Computed values

When the Mo(110) slab with a single P-for-Mo substitution at 2.1 Å depth is calculated with rev-vdW-DF2, the height of P above the clean surface's top atoms is -2.19 Å, the displacement of P from the lattice site is 0.06 Å, the distance from P to the nearest Mo is 2.60 Å, the Bader charge of P is -0.83 e and the largest displacement of a host atom is 0.12 Å.

We ran rev-vdW-DF2 on Rh(100) with one top-layer Rh atom replaced by P and found that its height of P above the clean surface's top atoms is -0.26 Å, its displacement of P from the lattice site is 0.26 Å, its distance from P to the nearest Rh is 2.46 Å, its Bader charge of P is -0.05 e and its largest displacement of a host atom is 0.03 Å.

When P in place of one Al atom in the top plane of the Al/Ru-terminated RuAl(110) surface is calculated with rev-vdW-DF2, the height of P above the clean surface's top atoms is -0.19 Å, the displacement of P from the lattice site is 0.19 Å, the distance from P to the nearest Ru is 2.41 Å, the distance from P to the nearest Al is 2.93 Å, the Bader charge of P is -0.24 e and the largest displacement of a host atom is 0.14 Å.

When substitutional P at the Nb site 0.7 Å below the Si-terminated NbSi2(10-12) surface (structural relaxation displaces phosphorus from the site) is calculated with rev-vdW-DF2, the height of P above the clean surface's top atoms is 0.71 Å, the displacement of P from the lattice site is 2.03 Å, the distance from P to the nearest Si is 2.27 Å, the distance from P to the nearest Nb is 2.66 Å, the Bader charge of P is -0.77 e and the largest displacement of a host atom is 0.81 Å.

When atomic P on the Al-terminated γ-TiAl(110) surface (indices of the four-atom cell, 1.5 P atoms/nm², most stable site) is calculated with rev-vdW-DF2, the height of P above the clean surface's top atoms is 0.88 Å, the distance from P to the nearest Al is 2.35 Å, the distance from P to the nearest Ti is 2.58 Å and the Bader charge of P is -1.69 e.

When P in place of one Ni atom 4.2 Å below the Al/Ni-terminated NiAl(110) surface is calculated with rev-vdW-DF2, the height of P above the clean surface's top atoms is -4.00 Å, the displacement of P from the lattice site is 0.16 Å, the distance from P to the nearest Al is 2.54 Å, the distance from P to the nearest Ni is 2.72 Å, the Bader charge of P is -1.75 e and the largest displacement of a host atom is 0.19 Å.